Crystal & Space group & Method & Remark & TO phonon at Γ [cm⁻¹] & experiment \\
\hline
rock-salt EuS & - & HSEsol & - & 179 & zone-centre TO phonon = 178.4 cm⁻¹ (cubic, IR measurement) \\
monoclinic GaTe & C2/m, No. 12 & GGA-PBEsol & the highest polar mode's & 270 & - \\